Computed values

Task: estimate the DFT-r2SCAN result for a complex of a Zn dopant on a Ga site and a Ga antisite on the As site in cubic gallium monoarsenide (charge state -1) (remark: such values missed their lab check, which had only other elements; one k-point can split like atoms by about 0.3 eV).
Answer: initial-state ΔBE(Ga 2p) vs. defect-free crystal (single atom at r = 1.5 Å from defect center) -1.03 eV, initial-state Ga 2p core-level binding-energy shift relative to the perfect crystal, averaged over 3 atoms 3.1 Å from the defect center -0.82 eV, initial-state Ga 2p core-level binding-energy shift relative to the perfect crystal, averaged over 2 atoms 4.2 Å from the defect center -0.26 eV and initial-state Ga 2p core-level binding-energy shift relative to the perfect crystal, averaged over 3 atoms 5.0 Å from the defect center -0.12 eV